Simulation summary

| Crystal | Symmetry | System | Method | Result |
|---|---|---|---|---|
| ScNi₂InN | P4/mmm, no. 123 | - | BEEF-vdW | single-crystal elastic constant C33 315.2 GPa; single-crystal elastic constant C44 34.23 GPa; isotropic Poisson ratio (VRH) 0.325; vL (polycrystal) 5.280 km s⁻¹; shear sound speed (polycrystalline) 2.691 km s⁻¹; elastic-constant Debye temperature TD 371.6 K |
| TaW₂N₃ | R32, no. 155 | - | r²SCAN | single-crystal elastic constant C33 754.6 GPa; single-crystal elastic constant C44 161.8 GPa; isotropic Poisson ratio (VRH) 0.279; vL (polycrystal) 6.429 km s⁻¹; shear sound speed (polycrystalline) 3.557 km s⁻¹; elastic-constant Debye temperature TD 541.1 K |
| MgHg₂ZnTe₄ | P-4m2, no. 115 | lattice fixed to that of CdHg₂ZnTe₄ | GGA-PBEsol | single-crystal elastic constant C33 53.02 GPa; single-crystal elastic constant C44 19.67 GPa; isotropic Poisson ratio (VRH) 0.337; vL (polycrystal) 3.084 km s⁻¹; shear sound speed (polycrystalline) 1.530 km s⁻¹; elastic-constant Debye temperature TD 159.9 K |
| Ca₂MgAuN | P4/mmm, no. 123 | - | HSE | single-crystal elastic constant C33 128.4 GPa; single-crystal elastic constant C44 26.44 GPa; isotropic Poisson ratio (VRH) 0.283; vL (polycrystal) 4.529 km s⁻¹; shear sound speed (polycrystalline) 2.491 km s⁻¹; elastic-constant Debye temperature TD 304.1 K |
| LuLiSn₂ | P4/nmm, no. 129 | - | HSE | single-crystal elastic constant C33 64.43 GPa; single-crystal elastic constant C44 32.04 GPa; isotropic Poisson ratio (VRH) 0.235; vL (polycrystal) 3.570 km s⁻¹; shear sound speed (polycrystalline) 2.101 km s⁻¹; elastic-constant Debye temperature TD 244.4 K |
| Ta₄Nb₃ | P6/mmm, no. 191 | lattice fixed to that of Ta₄V₃ | GGA-PBEsol | single-crystal elastic constant C33 513.1 GPa; single-crystal elastic constant C44 56.99 GPa; isotropic Poisson ratio (VRH) 0.373; vL (polycrystal) 5.334 km s⁻¹; shear sound speed (polycrystalline) 2.397 km s⁻¹; elastic-constant Debye temperature TD 320.6 K |
| Pt₆CdAl | P4/mmm, no. 123 | lattice fixed to that of Pt₆InAl | r²SCAN | single-crystal elastic constant C33 287.1 GPa; single-crystal elastic constant C44 91.73 GPa; isotropic Poisson ratio (VRH) 0.360; vL (polycrystal) 4.229 km s⁻¹; shear sound speed (polycrystalline) 1.977 km s⁻¹; elastic-constant Debye temperature TD 265.8 K |
| Sr₂Pd₃ZnGa₄ | P-4m2, no. 115 | lattice fixed to that of Sr₂Au₃ZnGa₄ | r²SCAN | single-crystal elastic constant C33 81.65 GPa; single-crystal elastic constant C44 22.41 GPa; isotropic Poisson ratio (VRH) 0.362; vL (polycrystal) 3.618 km s⁻¹; shear sound speed (polycrystalline) 1.681 km s⁻¹; elastic-constant Debye temperature TD 204.1 K |
| LaAuIn₅ | P4/mmm, no. 123 | - | r²SCAN | single-crystal elastic constant C33 101.3 GPa; single-crystal elastic constant C44 19.78 GPa; isotropic Poisson ratio (VRH) 0.318; vL (polycrystal) 3.353 km s⁻¹; shear sound speed (polycrystalline) 1.734 km s⁻¹; elastic-constant Debye temperature TD 196.0 K |
| TaPt₆Sn | P4/mmm, no. 123 | lattice fixed to that of TaPt₆Ga | r²SCAN | single-crystal elastic constant C33 404.3 GPa; single-crystal elastic constant C44 98.21 GPa; isotropic Poisson ratio (VRH) 0.355; vL (polycrystal) 4.659 km s⁻¹; shear sound speed (polycrystalline) 2.208 km s⁻¹; elastic-constant Debye temperature TD 297.7 K |
| Ti₂V₃Mo | R-3m, no. 166 | - | HSE | single-crystal elastic constant C33 330.9 GPa; single-crystal elastic constant C44 43.22 GPa; isotropic Poisson ratio (VRH) 0.381; vL (polycrystal) 6.230 km s⁻¹; shear sound speed (polycrystalline) 2.735 km s⁻¹; elastic-constant Debye temperature TD 372.8 K |
| Ru3CuAl2 | P3m1 | - | GGA-PBEsol | single-crystal elastic constant C33 410.8 GPa; single-crystal elastic constant C44 66.40 GPa; isotropic Poisson ratio (VRH) 0.315; vL (polycrystal) 6.171 km s⁻¹; shear sound speed (polycrystalline) 3.209 km s⁻¹; elastic-constant Debye temperature TD 450.2 K |
| Sr2RhCoN | P4/mmm | - | GGA-PBEsol | single-crystal elastic constant C33 306.1 GPa; single-crystal elastic constant C44 24.75 GPa; highest spin moment of any atom 1.651 μ_B; isotropic Poisson ratio (VRH) 0.283; vL (polycrystal) 4.590 km s⁻¹; shear sound speed (polycrystalline) 2.524 km s⁻¹ |
| platinum diselenide (PtSe₂) | R-3m, no. 166 | - | r²SCAN+D3(BJ) | single-crystal elastic constant C33 38.35 GPa; single-crystal elastic constant C44 8.39 GPa; isotropic Poisson ratio (VRH) 0.284 |
| LaY₄ | R-3m, no. 166 | - | HSE | single-crystal elastic constant C33 68.36 GPa; single-crystal elastic constant C44 11.73 GPa; isotropic Poisson ratio (VRH) 0.304; vL (polycrystal) 3.401 km s⁻¹; shear sound speed (polycrystalline) 1.806 km s⁻¹; elastic-constant Debye temperature TD 184.6 K |
| Sr4CaZn | P4/mmm | - | HSE | single-crystal elastic constant C33 20.75 GPa; single-crystal elastic constant C44 9.55 GPa; isotropic Poisson ratio (VRH) 0.282; vL (polycrystal) 2.995 km s⁻¹; shear sound speed (polycrystalline) 1.651 km s⁻¹; elastic-constant Debye temperature TD 153.3 K |
| Sc₃SnN₂ | P6₃/mmc, no. 194 | - | HISS | single-crystal elastic constant C33 305.0 GPa; single-crystal elastic constant C44 103.6 GPa; isotropic Poisson ratio (VRH) 0.203; vL (polycrystal) 7.510 km s⁻¹; shear sound speed (polycrystalline) 4.583 km s⁻¹; elastic-constant Debye temperature TD 614.0 K |
| Ni₂PbGa₂ | P6₃/mmc, no. 194 | lattice fixed to that of Pt₂PbGa₂ | r²SCAN | single-crystal elastic constant C33 59.68 GPa; single-crystal elastic constant C44 36.72 GPa; isotropic Poisson ratio (VRH) 0.234; vL (polycrystal) 2.978 km s⁻¹; shear sound speed (polycrystalline) 1.756 km s⁻¹; elastic-constant Debye temperature TD 215.5 K |
| CsSrP | P4/nmm | on the lattice of CsCaP | r²SCAN | single-crystal elastic constant C33 49.58 GPa; single-crystal elastic constant C44 6.44 GPa; isotropic Poisson ratio (VRH) 0.338; vL (polycrystal) 3.403 km s⁻¹; shear sound speed (polycrystalline) 1.683 km s⁻¹; elastic-constant Debye temperature TD 171.9 K |
| YGeTaO6 | P-31c | - | GGA-PBEsol | single-crystal elastic constant C33 193.3 GPa; single-crystal elastic constant C44 79.51 GPa; isotropic Poisson ratio (VRH) 0.303; vL (polycrystal) 6.307 km s⁻¹; shear sound speed (polycrystalline) 3.353 km s⁻¹; elastic-constant Debye temperature TD 485.9 K |
| IrRh₄ | I4/m, no. 87 | - | GGA-PBEsol | single-crystal elastic constant C33 504.1 GPa; single-crystal elastic constant C44 226.2 GPa; isotropic Poisson ratio (VRH) 0.251; vL (polycrystal) 6.191 km s⁻¹; shear sound speed (polycrystalline) 3.568 km s⁻¹; elastic-constant Debye temperature TD 494.1 K |
| K2NiF4-type Ca2SiO4 | I4/mmm | - | r²SCAN | single-crystal elastic constant C33 318.9 GPa; single-crystal elastic constant C44 111.2 GPa; isotropic Poisson ratio (VRH) 0.233; vL (polycrystal) 9.147 km s⁻¹; shear sound speed (polycrystalline) 5.399 km s⁻¹; elastic-constant Debye temperature TD 809.9 K |
| TiV₂N | P4/nmm, no. 129 | - | r²SCAN | single-crystal elastic constant C33 374.3 GPa; single-crystal elastic constant C44 48.72 GPa; isotropic Poisson ratio (VRH) 0.343; vL (polycrystal) 7.538 km s⁻¹; shear sound speed (polycrystalline) 3.684 km s⁻¹; elastic-constant Debye temperature TD 544.0 K |
| cobalt carbodiimide (CoCN₂) | P6₃/mmc, no. 194 | - | r²SCAN | single-crystal elastic constant C33 591.6 GPa; single-crystal elastic constant C44 50.75 GPa; isotropic Poisson ratio (VRH) 0.315; vL (polycrystal) 7.714 km s⁻¹; shear sound speed (polycrystalline) 4.010 km s⁻¹; elastic-constant Debye temperature TD 646.0 K |